{"formula": "MoCl5 adsorbed on Si-terminated hexagonal MoSi2(10-11)", "xc": "RPBE//rev-vdW-DF2", "remark": "the same calculation in rev-vdW-DF2 missed its lab check on binding energies; the surface itself rearranges", "harmonic Gibbs free energy of adsorption at 10 Pa and 200 °C [eV]": 0.38, "harmonic Gibbs free energy of adsorption at 10 Pa and 300 °C [eV]": 0.68, "harmonic Gibbs free energy of adsorption at 10 Pa and 400 °C [eV]": 0.98}
{"formula": "Mo(110) with adsorbed cyclo-CH₂CH₂CH₂CH₂CH₂CH₂", "xc": "optB88-vdW//rev-vdW-DF2", "remark": "the same calculation in rev-vdW-DF2 missed its lab check on binding energies", "harmonic Gibbs free energy of adsorption at 10 Pa and 200 °C [eV]": 0.34, "harmonic Gibbs free energy of adsorption at 10 Pa and 300 °C [eV]": 0.56, "harmonic Gibbs free energy of adsorption at 10 Pa and 400 °C [eV]": 0.78}
{"formula": "N2 adsorbed on Ru(0001)", "xc": "RPBE//rev-vdW-DF2", "remark": "the same calculation in rev-vdW-DF2 missed its lab check on binding energies", "harmonic Gibbs free energy of adsorption at 10 Pa and 200 °C [eV]": 0.79, "harmonic Gibbs free energy of adsorption at 10 Pa and 300 °C [eV]": 1.01, "harmonic Gibbs free energy of adsorption at 10 Pa and 400 °C [eV]": 1.23}